Computed values

ZrTiSiGe (Pmmm), +1% uniaxial strain along [001]; PBE; volume: 17.3 Å³ per atom
TaVCN (P-6, no. 174); PET-OMat-S (machine-learned potential); volume: 10.8 Å³ per atom
TaV2MoSe6 (R3, no. 146), biaxially strained by +2.25% in the (0001) plane; PBE (remark: doubtful); volume: 20.8 Å³ per atom
HfTi2V2N5 (R3m, no. 160), biaxially strained by +0.8% in the (0001) plane; GFN1-xTB (tight binding); volume: 8.8 Å³ per atom